DFT results

| Formula | Space group | Functional | Result |
|---|---|---|---|
| SrScAu₂Ga₂ | P-3m1 | r2SCAN | 400–700 nm absorption cross section per volume of a sphere in water in the small-particle limit 16 μm²/μm³; 700–1350 nm absorption cross section per volume of a sphere in water in the small-particle limit 5.8 μm²/μm³ |
| NbV₆W | Amm2 | r2SCAN | net magnetic moment μ 0.0 μ_B/atom |
| Ba6RhPdIn | P312 | r2SCAN | density of electronic states at ε_F 0.46 per eV per atom |
| C7H6CuIN4 | P-1 | r2SCAN+rVV10 | ΔH_f 0.0 eV atom⁻¹ |
| Mg₂Al₃Si₂ | C2/m | r2SCAN | ρλ figure of merit along the worst transport axis 17.2 ×10⁻¹⁶ Ω m² |
| InCrAsO₆ | P4₂nm | r2SCAN+U | K/G 2.60; longitudinal acoustic velocity 7.45 km/s; shear sound velocity 3.75 km/s; average sound velocity 4.21 km/s; Θ_D 575 K; minimum lattice thermal conductivity κ_min 1.7 W/m-K |
| Ca2Ag3Al2 | C2/m | r2SCAN | NN Ag–Al separation 2.68 Å; NN Ca–Al separation 3.12 Å |
| Sc₆NiAl₂ | P-62m | r2SCAN | lightness (L*) 74; CIELAB a* -1; CIELAB b* 4; metric chroma C*_ab 4 |
| Ba₂ScPaS₆ | P2₁/c | r2SCAN+rVV10 | V/N 26 A^3/atom |
| BaZrSi2O7 | P21/c | r2SCAN | V_zz(Ba) 9.34 ×10²¹ V/m²; EFG asymmetry (Ba) 0.88; Ba NQCC (absolute value) 53.3 MHz; highest zero-field quadrupole resonance frequency of the Ba nuclei 29.9 MHz; V_zz(Zr) -4.30 ×10²¹ V/m²; EFG asymmetry (Zr) 0.22 |
| Zr₆CuSe₂ | P-62m | r2SCAN | ε″ (interband, 0.5 eV) 56; ε″ (interband, 0.75 eV) 46; ε″ (interband, 1 eV) 42; ε″ (interband, 1.25 eV) 39; ε″ (interband, 1.5 eV) 31; ε″ (interband, 2 eV) 23 |
| ZnGe2Cl6 | C2/c | r2SCAN+rVV10 | m_e* 0.86 m0 |
| C₇H₄ClFO | P2₁/c | r2SCAN+rVV10 | number of electrons in occupied 3p states per Cl atom 5.1; DOS-weighted average of E − E_VBM over occupied Cl 3p states -2.19 eV; number of electrons in occupied 2p states per F atom 5.3; DOS-weighted average of E − E_VBM over occupied F 2p states -5.55 eV |
| CaUO₂(SeO₃)₂ | P-1 | r2SCAN | elastic tensor component C44 18.9 GPa; elastic tensor component C55 36.9 GPa; elastic tensor component C66 23.4 GPa; elastic tensor component C14 1.3 GPa; elastic tensor component C15 11.3 GPa; elastic tensor component C16 -2.3 GPa |
| CsAgBeCl₄ | P2₁/m | r2SCAN+rVV10 | ΔH_f -1.6 eV atom⁻¹ |
| Rb3K(TeO3)2 | P-3m1 | r2SCAN | electron effective mass m_n* (density of states) 2.1 m0; N_c at room temperature 7.4e+19 per cm³; energy distance from the lowest conduction band to the next 0.77 eV; valence-band hole effective mass 9.7 m0; density of states effective mass of holes 8.2 m0; N_V (300 K) 5.9e+20 per cm³ |
| RaSrSmCu₃O₆ | P4mm | r2SCAN | V/N 15 A^3/atom |
| BaNi3As2 | C2/m | r2SCAN | orbital-resolved DOS at E_F for Ba 5d (eV⁻¹ per Ba atom) 0.49; orbital-resolved DOS at E_F for Ni 3d (eV⁻¹ per Ni atom) 0.97; orbital-resolved DOS at E_F for As 4s (eV⁻¹ per As atom) 0.034; orbital-resolved DOS at E_F for As 4p (eV⁻¹ per As atom) 0.50 |
| Hf3CoIr2 | Cmmm | r2SCAN | V/N 17 A^3/atom |
| PbHf3O8 | P2 | r2SCAN | mean net atomic charge of Pb from Bader analysis 2.22 e; mean net atomic charge of Hf from Bader analysis 2.75 e; mean net atomic charge of O from Bader analysis -1.31 e |
| FeSn₃Te | Pm-3m | r2SCAN+rVV10 | K/G 1.88; longitudinal acoustic velocity 4.28 km/s; shear sound velocity 2.39 km/s; average sound velocity 2.66 km/s; Θ_D 273 K; minimum lattice thermal conductivity κ_min 0.60 W/m-K |
| LaGdZr₂O₇ | Imma | HSE06 | theoretical smallest valence-to-conduction band separation at the same k-point 5.13 eV |
| Sr₄PdAu₃ | Pmm2 | r2SCAN | NN Pd–Au separation 2.87 Å; NN Au–Au separation 2.92 Å; NN Sr–Pd separation 3.20 Å; NN Sr–Au separation 3.24 Å |
| Ca₅Po₄Se | Immm | r2SCAN+rVV10 | splitting of the top two valence bands 0.10 eV |
| Ti₂CrIr₂AuAl₂ | P-4m2 | r2SCAN | ⟨ε_2^inter⟩ (800–2500 nm) 30 |
| Sr₂RhH₇ | C2/c | HSE06 | theoretical smallest valence-to-conduction band separation at the same k-point 3.69 eV; theoretical E_g (with SOC) 3.69 eV |
| Sc4Ir2Au | R-3m | r2SCAN | bulk modulus K 127 GPa |
| MnAmO₃ | Pnma | HSE06 | theoretical smallest valence-to-conduction band separation at the same k-point 1.69 eV |
| Y₅AgS₈ | I-4 | r2SCAN | ΔH_f -2.1 eV atom⁻¹ |
| La₂PtGa₂ | C2/m | r2SCAN | bulk modulus K 66 GPa |
| ordered Cu₂Te₂.₅Se₀.₅ | Pmmn | r2SCAN | bare plasma frequency ω_pl 3.12 eV; Fermi-surface rms average of v_F 3.84 ×10⁵ m/s; ρ_0 × λ 20.8 ×10⁻¹⁶ Ω m²; lowest plasma frequency ω_p 2.47 eV; largest intraband plasma frequency 3.80 eV; electrical resistivity times electron mean free path (ρ·λ) for transport along the best axis 14.9 ×10⁻¹⁶ Ω m² |
| CaLaSbTe | R3m | r2SCAN+rVV10 shifted to the HSE06 gap | refractive index at 589 nm (E ⊥ c) 3.72; refractive index n_c at 589 nm 3.64 |